r2SCAN+rVV10 predicts that orthorhombic silver bismuth disulfide (Pnma) has a crystallographic density Dx of 6.44 g/cc, a decomposition energy (negative if stable) of 38 meV/atom and a cohesion energy of 3.26 eV atom⁻¹. In experiments on AgBiS2 (matildite, P-3m1), the density is 6.9 g/cm³ (specific gravity of mineral).
r2SCAN+U predicts that GeVO4 (I41md) has a crystallographic density Dx of 5.43 g/cc and a decomposition energy (negative if stable) of -3 meV/atom.